Ga₂Cu₃Mg₂ in C2/m by DFT-r2SCAN → absorption of a small sphere in water (400 to 700 nm) 14 μm²/μm³, absorption of a small sphere in water (700 to 1350 nm) 4.1 μm²/μm³
RhAg2Au8 in C2/m by DFT-r2SCAN → absorption of a small sphere in water (400 to 700 nm) 22 μm²/μm³, absorption of a small sphere in water (700 to 1350 nm) 3.5 μm²/μm³